Crystal; Symmetry; Method; Reciprocal of the direction-averaged inverse hole effective mass [m₀]
Mg2LaTe3F; P-6m2; DFT-PBE; 0.435